First-principles data

| Formula | Case | Method | Calculated E_gap [eV] |
|---|---|---|---|
| hexagonal CoMnGe | +2.4% biaxial strain in the (10-10) plane, other dimensions held | HSE06 | 0.00 |